DFT results

Compound; Symmetry; Theory; Electron effective mass [electron masses]
Ga₂AlInTe₂S₂; Cm, no. 8; r²SCAN+D3(BJ); 0.18